TiZrSn2As2 (P4mm); GGA-PBEsol; lowest optical phonon frequency at Γ (imaginary shown as negative) 23.64 1/cm
Ta3VPt4 (I4/mmm); AM05 (remark: doubtful: it includes the strain energy of another functional's geometry); ΔEf -0.62 eV per atom
TiTaCu (P4/nmm); PBEsol+DMFT; largest long-lived d-shell local moment in the paramagnetic state 0.149 μB; maximum instantaneous local moment of a d shell 1.641 μB; quasiparticle mass enhancement factor m*/mb 1.088
Ta2WCo (Fm-3m); HSE; calculated VBM–CBM gap 0.00 eV
Ge5Si3 (Cm), +1% biaxial strain in the (010) plane; HSE; calculated VBM–CBM gap 1.02 eV
NbGa (Cmcm), -0.5% biaxial strain in the (010) plane; GGA-PBEsol; cell volume per atom 16.1 Å^3/atom
KCu2NbS4 (Ama2); SCAN+rVV10 (remark: doubtful: it includes the strain energy of another functional's geometry); ΔEf -1.00 eV per atom
ZnGeO3 (Pmma); r2SCAN+rVV10; lowest optical phonon frequency at Γ (imaginary shown as negative) -35.80 1/cm
BaLaIn2 (P4/mmm); HSE; calculated VBM–CBM gap 0.00 eV
HfTi2SiC4 (P3m1), -0.8% biaxial strain in the (0001) plane; GGA-PBEsol (remark: doubtful); static εr 26.9
Cu2TeI5Br (P1); vdW-DF2 (remark: doubtful); hole effective mass (harmonic mean over directions) 0.649 m₀
Sc2N (P63mc); MACE-MPA-0 (machine-learned potential); Hill-averaged shear modulus GH 56.52 GPa; modulus of elasticity (Hill average) 141.3 GPa; elastic tensor component C11 207.1 GPa; elastic tensor component C12 63.26 GPa; elastic tensor component C13 30.44 GPa; elastic tensor component C33 190.2 GPa
In2AlNAs2 (I-4m2); GGA-PBEsol (remark: without LO-TO splitting); highest phonon wavenumber at q = 0 (without LO–TO splitting) 420 1/cm
Ge5C3 (Cm), +2% biaxial strain in the (001) plane, other dimensions held; r²SCAN (remark: without LO-TO splitting); highest phonon wavenumber at q = 0 (without LO–TO splitting) 830 1/cm
Ba2Lu2O5 (P4/mmm), +3% biaxial strain in the (001) plane, other dimensions held; MACE-MPA-0 (machine-learned potential); strain energy per atom 26.31 meV per atom; direction-averaged in-plane stress σip (positive for tension) 7.452 GPa
Li2InGaO4 (I-4); PET-OMat-S+D3(BJ) (machine-learned potential); lowest optical phonon frequency at Γ (imaginary shown as negative) 152.6 1/cm
LaCuO2 (P63/mmc), -0.5% biaxial strain in the (0001) plane; r²SCAN; lowest optical phonon frequency at Γ (imaginary shown as negative) 34.68 1/cm; average lattice thermal conductivity at room temperature 13.22 W/m·K; κL (⊥ c, 300 K) 12.73 W/m·K; phonon thermal conductivity along the c-axis at room temperature 14.20 W/m·K; directionally averaged lattice thermal conductivity at room temperature without isotope scattering 13.27 W/m·K
ZrNiCuSi2 (I-4m2), +1.2% uniaxial strain along [100]; r²SCAN (remark: without LO-TO splitting); highest phonon wavenumber at q = 0 (without LO–TO splitting) 505 1/cm
Fe5SiAs (P4/mmm), -1% biaxial strain in the (001) plane; GGA-PBEsol; out-of-plane strain normal to (001) 1.864 %
CsLiMnTe2 (I-4m2), +1.6% biaxial strain in the (001) plane; LAK (remark: not the ground state); calculated VBM–CBM gap 1.58 eV
Y2ZnIn (P4/mmm), +1.2% uniaxial strain along [001]; r²SCAN; cell volume per atom 24.6 Å^3/atom
CdHfF6 (Fm-3m); r²SCAN (remark: without LO-TO splitting); highest phonon wavenumber at q = 0 (without LO–TO splitting) 657 1/cm
CuGeAsSe (R3m); PET-MAD-S 1.6 (machine-learned potential); incompressibility 66 GPa
NbAl (Cm); MACE-MPA-0 (machine-learned potential); cell volume per atom 16.9 Å^3/atom
CaZn3SeTe3 (R3m), at 2 GPa; GGA-PBEsol; cell volume per atom 28.4 Å^3/atom
Sr2TiGeO6 (Fm-3m); GGA-PBEsol (remark: without LO-TO splitting); highest phonon wavenumber at q = 0 (without LO–TO splitting) 814 1/cm
Sn2GeC5 (Pm); HISS; calculated VBM–CBM gap 0.00 eV
Mg4BrClI6 (Cm); rVV10; ΔEf -1.51 eV per atom
zinc-blende SnGe, +1.5% biaxial strain in the (001) plane; r²SCAN; cell volume per atom 29.3 Å^3/atom
Ga3B3As4Sb2 (P3m1); GGA-PBEsol; incompressibility 82 GPa
SnGeBi2S5 (R3m); DFT-LDA (remark: doubtful: it includes the strain energy of another functional's geometry); ΔEf -0.35 eV per atom
LuInW2O8 (P-3m1); r2SCAN+rVV10; calculated smallest direct gap 4.511 eV